First-principles data

Compound, Space group, Functional, Formation energy per atom [eV/atom]
Sr₃Sc₂Cu₂O₅Se₂, "I4/mmm, #139", r2SCAN+D3(BJ), -2.68
CoNi4Al5, P4/mmm, r2SCAN, -0.64
SrAuSb, "P6̄m2, #187", RPA@r2SCAN, -0.91
Co₃Si, "Pm3̄m, #221", SCAN, -0.23
MgPbSnS₃, "P3m1, #156", r2SCAN, -0.85
Ta5VC6, P-3m1, r2SCAN+rVV10, -0.71
KS8, I4/mmm, HSE06, -0.02
Sc₂Mn₂Ni₃Ru, "Fmmm, #69", PBEsol, -0.21